Calculated properties

When La2AsN (P4/mmm, no. 123) is calculated with RPBE, the enthalpy of mixing ΔH_mix from the Fm-3m end members LaN and LaAs is 368.7 meV atom⁻¹.